Compound; System; Theory; Remark; D_0 [eV]
the gas-phase dissociation Si(CH2Ph)Cl3 → Si(CH2Ph)Cl2 + Cl; -; ωB97M-V//ωB97X-D3(BJ); not checked against measurements; 4.87
gas-phase dissociation AuMe2(PMe3) → AuMe2 + PMe3; -; ωB97M-V//ωB97X-D3(BJ); not checked against measurements; 1.12
gas-phase dissociation CH2NMe2 → MeN=CH2 + CH3; parent molecule: dimethylaminomethyl radical; ωB97M-V//ωB97X-D3(BJ); not checked against measurements; 0.88
gas-phase dissociation AlH2(NEtMe2) → AlH2 + NEtMe2; -; B2GP-PLYP-D3(BJ)//ωB97X-D3(BJ); not checked against measurements; 1.17
gas-phase dissociation Si(O)Me → SiMe + O; -; r2SCAN-D4//ωB97X-D3(BJ); not checked against measurements; 6.32
gas-phase dissociation PHEt → PH + C2H5; -; B2GP-PLYP-D3(BJ)//ωB97X-D3(BJ); not checked against measurements; 2.69
gas-phase dissociation PMe2(NEt2) → PMe2 + NEt2; -; ωB97M-V//ωB97X-D3(BJ); not checked against measurements; 2.95
the gas-phase dissociation RuCl(NH2) → RuCl + NH2; -; CCSD(T)//ωB97X-D3(BJ); not checked against measurements; 3.19
gas-phase bond fission of SbCl₂ yielding SbCl + Cl; -; B2GP-PLYP-D3(BJ)//ωB97X-D3(BJ); not checked against measurements; 3.17
gas-phase dissociation Hf(NMe2)2(OH) → Hf(NMe2)(OH) + NMe2; -; ωB97M-V//ωB97X-D3(BJ); not checked against measurements; 3.63
gas-phase dissociation WF6(NHMe2) → WF6 + HNMe2; -; ωB97M-V//ωB97X-D3(BJ); not checked against measurements; 0.68
gas-phase dissociation B(tBu)Cl2 → B(tBu)Cl + Cl; -; r2SCAN-D4//ωB97X-D3(BJ); not checked against measurements; 5.08
gas-phase bond fission of TeO₂Br yielding TeO₂ + Br; -; r2SCAN-D4//ωB97X-D3(BJ); not checked against measurements; 1.07
LaF → La + F (gas phase); -; CCSD(T)//ωB97X-D3(BJ); "not checked against measurements; includes a large, rough spin-orbit shift; spin-contaminated; an atom's spin-orbit lowering may be too small"; 6.61
gas-phase dissociation Ir(allyl)(CO)3 → Ir(CO)3 + allyl; -; r2SCAN-D4//ωB97X-D3(BJ); not checked against measurements; 2.62
gas-phase dissociation OtBu → tBu + O; parent molecule: tert-butoxyl radical; PBE0-D3(BJ)//ωB97X-D3(BJ); not checked against measurements; 3.85
gas-phase bond fission of NbI₃ yielding NbI₂ + I; -; CCSD(T)//ωB97X-D3(BJ); not checked against measurements; 2.89
gas-phase dissociation Ir(iPr-amd)(CO)2 → Ir(CO)2 + iPr-amd; iPr-amd: N,N'-diisopropylacetamidinato; PBE0-D3(BJ)//ωB97X-D3(BJ); not checked against measurements; 4.50
gas-phase dissociation InMe2(OH2) → InMe(OH2) + CH3; -; r2SCAN-D4//ωB97X-D3(BJ); not checked against measurements; 1.13
gas-phase dissociation GeH2Et2 → GeH2Et + C2H5; -; CCSD(T)//ωB97X-D3(BJ); not checked against measurements; 3.24
gas-phase dissociation RhCp(CO)(N2) → Rh(CO)(N2) + Cp; -; PBE0-D3(BJ)//ωB97X-D3(BJ); not checked against measurements; 3.19
gas-phase bond fission of VH₄ yielding VH₃ + H; -; B2GP-PLYP-D3(BJ)//ωB97X-D3(BJ); not checked against measurements; 1.62
cleavage of the Mo(CO)₂–CO bond in gas-phase Mo(CO)₃; -; PBE0-D3(BJ)//ωB97X-D3(BJ); "not checked against measurements; a ground state's spin is unsure"; 2.70
gas-phase bond fission of GeH₃F yielding GeH₃ + F; -; CCSD(T)//ωB97X-D3(BJ); not checked against measurements; 5.38